Formula & Symmetry & Method & Result \\
\hline
Ce$_6$NiBr$_{10}$ & P-1 & r²SCAN+rVV10 & d$_{NN}$(Ce–Ni) 2.76 Å; d$_{NN}$(Ce–Br) 2.92 Å \\
LiSr$_2$PtO$_6$ & P2$_1$/c & r2SCAN & Fermi-level DOS projected onto Sr 4d orbitals (per eV per Sr atom) 0.012; Fermi-level DOS projected onto Pt 5d orbitals (per eV per Pt atom) 0.11; Fermi-level DOS projected onto O 2p orbitals (per eV per O atom) 0.12 \\